DFT results

Calculations on Tl replacing In (Tl$_{\mathrm{In}}$) in InTi$_{4}$N$_{2}$S (P$\bar{6}$m2) (1 in 4) with HSE yield a substitutional energy of 0.48 eV. Calculations on Pb replacing Nb (Pb$_{\mathrm{Nb}}$) (12-fold site) in Nb$_{5}$Te$_{4}$ (I4/m) (1 in 15) with WC (remark: doubtful: it includes the strain energy of another functional's geometry) yield a substitutional energy of 2.61 eV. Calculations on the (010) surface plane of Pt$_{2}$MoSi$_{2}$Ge (Pmc2$_{1}$) (9.3 Å film) with r²SCAN yield a D(E) averaged from about 0.2 eV below to about 0.2 eV above E$_{F}$ of 0.479 states/eV per atom. With GGA-PBEsol, we obtain for Si replacing As (Si$_{\mathrm{As}}$) (site 1 of 6) in Ga$_{5}$In$_{2}$PAs$_{6}$ (Cm) (1 in 18) a calculated energy separation between the highest filled and lowest empty states of 0.000 eV. Calculations on Bi replacing Sn (Bi$_{\mathrm{Sn}}$) in cubic antiperovskite SnCa$_{3}$O (12.5% Bi) with GGA-PBEsol (remark: doubtful) yield a cell spin magnetic moment of 0.240 μB and a largest local spin magnetic moment μ$_{spin}$ of 0.005 μB. Calculations on the (010) surface plane of InLa$_{2}$Ge (Amm2) (13.9 Å film) with r²SCAN yield an average nearest-neighbour interatomic distance of 2.992 Å, a film thickness measured between the outermost atomic centers of 11.84 Å and a shortest nearest-neighbor distance of 2.756 Å. With SevenNet-l3i5 (machine-learned potential), we obtain for LaTaN2O (Pbcm) a lowest optical phonon frequency at Γ (imaginary shown as negative) of -56.53 cm^-1. Calculations on the (11$\bar{2}$0) surface plane of ZrSrPI (R3m) (8.1 Å film) with GGA-PBEsol yield a CBM depth below vacuum of 2.30 eV. Calculations on Hg$_{2}$As$_{3}$Br (C2/c) with GGA-PBEsol yield a heat of formation of -0.18 eV per atom. With r²SCAN, we obtain for ZrAg$_{3}$KSe$_{4}$ (P$\bar{4}$3m) an effective mass of electrons of 0.30 mₑ. Calculations on HgGa4P4Se (R3m) with GGA-PBEsol yield an average volume per atom of 21.5 Å³ per atom. Calculations on neutral antisite Pb on the S sublattice (Pb$_{\mathrm{S}}$) (site 3 of 3) in Pb$_{7}$S$_{3}$SeTe$_{3}$ (Cm) (42-atom cell) with GGA-PBEsol (remark: doubtful: the moment doesn't fit the electron count, so bands are partly filled on this k-mesh) yield a cell spin magnetic moment of 0.882 μB and a largest local spin magnetic moment μ$_{spin}$ of 0.162 μB. Calculations on the (100) surface plane of lithium orthoniobate (Li$_{3}$NbO$_{4}$) (I4/mmm) (8.2 Å film) with HISS+SOC yield a CBM depth below vacuum of 2.62 eV. With HSE, we obtain for S replacing N (S$_{\mathrm{N}}$) in manganese(II) nitride (Mn$_{3}$N$_{2}$) (I4/mmm) (1 in 10) (remark: not the ground state) a cell spin magnetic moment of 46.3 μB and a largest local spin magnetic moment μ$_{spin}$ of 3.306 μB. With DD-r²SCANH, we obtain for Sn replacing Bi (Sn$_{\mathrm{Bi}}$) (site 2 of 2) in Bi$_{2}$CsBr$_{7}$ (P$\bar{1}$) (1 in 8) a calculated energy separation between the highest filled and lowest empty states of 1.802 eV, a cell spin magnetic moment of 1 μB and a largest local spin magnetic moment μ$_{spin}$ of 0.271 μB. With r²SCAN+rVV10, we obtain for Pb replacing Na (Pb$_{\mathrm{Na}}$) in sodium hexatitanate (Na$_{2}$Ti$_{6}$O$_{13}$) (C2/m) (1 in 4) a cell spin magnetic moment of 1 μB and a largest local spin magnetic moment μ$_{spin}$ of 0.154 μB.